DFT results

Calculations on the (557) surface of Co [Fm-3m] (unreconstructed, vicinal to (111)) with LDA on rescaled PBEsol geometries (remark: not checked against measurements) yield a vacuum work function of 5.18 eV. Experiment gives Co (fcc, Fm-3m) a work function of 5 eV.